Calculated properties

- gas-phase dissociative electron attachment e⁻ + ZrCpF → ZrCp + F⁻: ωB97M-V//ωB97X-D3(BJ) (remark: not checked against measurements; a ground state's spin is unsure) minimum energy thermochemically required for the reaction at 0 K 3.60 eV
- gas-phase ion-pair formation e⁻ + MoO2Me → Mo(O)Me⁺ + O⁻ + e⁻: PBE0-D3(BJ)//ωB97X-D3(BJ) (remark: not checked against measurements) minimum energy thermochemically required for the reaction at 0 K 12.53 eV
- the gas-phase dissociative ionization e⁻ + AlO(OH) → Al(OH)⁺ + O + 2 e⁻: r2SCAN-D4//ωB97X-D3(BJ) (remark: not checked against measurements) minimum energy thermochemically required for the reaction at 0 K 13.25 eV
- the gas-phase dissociative electron attachment e⁻ + LaS → La + S⁻: r2SCAN-D4//ωB97X-D3(BJ) (remark: not checked against measurements; includes a large, rough spin-orbit shift; an atom's spin-orbit lowering may be too small) minimum energy thermochemically required for the reaction at 0 K 3.58 eV
- dissociative electron attachment to gas-phase (CF3)2CHOH producing CF3CHCF3⁻ and OH, parent molecule: hexafluoroisopropanol: ωB97M-V//ωB97X-D3(BJ) (remark: not checked against measurements) minimum energy thermochemically required for the reaction at 0 K 1.43 eV
- the gas-phase dissociative electron attachment e⁻ + Bi(NH2) → Bi⁻ + NH2: r2SCAN-D4//ωB97X-D3(BJ) (remark: not checked against measurements) minimum energy thermochemically required for the reaction at 0 K 0.84 eV
- gas-phase dissociative electron attachment e⁻ + ZnMe(Me-amd) → ZnMe + Me-amd⁻, Me-amd: N,N'-dimethylacetamidinato: PBE0-D3(BJ)//ωB97X-D3(BJ) (remark: not checked against measurements) minimum energy thermochemically required for the reaction at 0 K 1.95 eV
- gas-phase dissociative ionization e⁻ + Ir(C5Me5)(C2H4)2 → Ir(C5Me5)(C2H4)⁺ + C2H4 + 2 e⁻: r2SCAN-D4//ωB97X-D3(BJ) (remark: not checked against measurements) minimum energy thermochemically required for the reaction at 0 K 8.09 eV
- gas-phase dissociative ionization e⁻ + Mo(OEt) → Mo + OEt⁺ (rearranged) + 2 e⁻: ωB97M-V//ωB97X-D3(BJ) (remark: not checked against measurements) minimum energy thermochemically required for the reaction at 0 K 9.27 eV
- reaction MoO2H(g) + e⁻ → Mo(O)H⁺(g) + O(g) + 2e⁻: ωB97M-V//ωB97X-D3(BJ) (remark: not checked against measurements) minimum energy thermochemically required for the reaction at 0 K 14.14 eV
- gas-phase dissociative ionization e⁻ + TaCl4(dmp) → TaCl3(dmp)⁺ + Cl + 2 e⁻, dmp: 3-dimethylaminopropyl: B2GP-PLYP-D3(BJ)//ωB97X-D3(BJ) (remark: not checked against measurements) minimum energy thermochemically required for the reaction at 0 K 9.85 eV
- the gas-phase dissociative electron attachment e⁻ + MoO2(acac)2 → MoO(acac)2 + O⁻, acac: acetylacetonato: r2SCAN-D4//ωB97X-D3(BJ) (remark: not checked against measurements) minimum energy thermochemically required for the reaction at 0 K 4.48 eV
- gas-phase EI fragmentation pathway B(SiCl3)Cl2 + e⁻ → B(SiCl3)Cl + Cl⁺ + 2e⁻: PBE0-D3(BJ)//ωB97X-D3(BJ) (remark: not checked against measurements) minimum energy thermochemically required for the reaction at 0 K 18.00 eV
- NH2⁻ + SnH fragmentation channel in DEA to gaseous SnH(NH2): B2GP-PLYP-D3(BJ)//ωB97X-D3(BJ) (remark: not checked against measurements) minimum energy thermochemically required for the reaction at 0 K 2.54 eV
- gas-phase DEA reaction HfCl4(C2H4) + e⁻ → HfCl3(C2H4) + Cl⁻: PBE0-D3(BJ)//ωB97X-D3(BJ) (remark: not checked against measurements) minimum energy thermochemically required for the reaction at 0 K 0.47 eV
- gas-phase EI fragmentation pathway CH2FCl + e⁻ → CH2F + Cl⁺ + 2e⁻: B2GP-PLYP-D3(BJ)//ωB97X-D3(BJ) (remark: this method's mean absolute error is over its lab check's limit) minimum energy thermochemically required for the reaction at 0 K 16.37 eV
- electron-induced dipolar dissociation of gaseous SiH2Cl2 into Cl⁻ and SiH2Cl⁺: CCSD(T)//ωB97X-D3(BJ) (remark: not checked against measurements) minimum energy thermochemically required for the reaction at 0 K 9.04 eV
- gas-phase dissociative ionization e⁻ + thd → (CH3)3CC(O)CHCO + tBu⁺ + 2 e⁻, parent molecule: the neutral radical of the 2,2,6,6-tetramethyl-3,5-heptanedionato ligand: r2SCAN-D4//ωB97X-D3(BJ) (remark: not checked against measurements) minimum energy thermochemically required for the reaction at 0 K 7.48 eV
- gas-phase EI fragmentation pathway SiHI + e⁻ → SiH + I⁺ + 2e⁻: CCSD(T)//ωB97X-D3(BJ) (remark: not checked against measurements) minimum energy thermochemically required for the reaction at 0 K 13.20 eV
- the gas-phase dissociative electron attachment e⁻ + InFI → InF⁻ + I: B2GP-PLYP-D3(BJ)//ωB97X-D3(BJ) (remark: not checked against measurements) minimum energy thermochemically required for the reaction at 0 K 0.57 eV
- formation of the CH2Br⁺/CH3⁻ ion pair in electron collisions with free C2H5Br molecules, parent molecule: bromoethane: B2GP-PLYP-D3(BJ)//ωB97X-D3(BJ) (remark: not checked against measurements) minimum energy thermochemically required for the reaction at 0 K 12.36 eV
- dissociative electron attachment to gas-phase NbF5(OH2) producing NbF5⁻ and H2O: B2GP-PLYP-D3(BJ)//ωB97X-D3(BJ) (remark: not checked against measurements) minimum energy thermochemically required for the reaction at 0 K -1.05 eV
- gas-phase ion-pair formation e⁻ + pyridine → C5H4N⁺ (SMILES [c]1ccncc1) + H⁻ + e⁻: r2SCAN-D4//ωB97X-D3(BJ) (remark: not checked against measurements) minimum energy thermochemically required for the reaction at 0 K 12.22 eV
- the gas-phase ion-pair formation e⁻ + [LiI]2 → LiI⁺ + LiI⁻ + e⁻: PBE0-D3(BJ)//ωB97X-D3(BJ) (remark: not checked against measurements) minimum energy thermochemically required for the reaction at 0 K 9.36 eV